Within MACE-MPA-0 (machine-learned potential), monoclinic Zn₂Mg₃O₅ (space group C2/m, No. 12) is found to have a formation enthalpy of -2.28 eV atom⁻¹.
cubic NiCu₃ (space group Pm3̄m, No. 221) was studied in PET-OMat-S (machine-learned potential), where its formation enthalpy equals 0.01 eV atom⁻¹.